Calculated properties

BLYP gives a (010) slab of CrRh2 (~14 Å slab cut parallel to {10-10} of the hexagonal parent structure, with Ni occupying the outermost Rh sites) (remark: doubtful) a largest local magnetic moment (spin contribution) of 1.441 μB.
r²SCAN+rVV10 gives PdNiF6 (R-3) a largest local magnetic moment (spin contribution) of 1.701 μB.
r²SCAN gives the Ga_Ta defect in double perovskite Sr2AlTaO6 (Fm-3m, no. 225) (1 in every 4 substituted) a largest local magnetic moment (spin contribution) of 0.194 μB.
r²SCAN gives Mg2MnSe3 (Imm2, no. 44) (remark: not the ground state) a largest local magnetic moment (spin contribution) of 4.424 μB.